| Formula | Symmetry | System | Functional | Result |
|---|---|---|---|---|
| AgCu2MnSe4 | I-42m | - | HSE12 | maximum local spin moment 3.903 μ_B |
| Ti4WGe3 | I4/mcm | (101) surface plane, 11.3 Å thick | DFT-r2SCAN | E_vac − E_F 3.94 eV |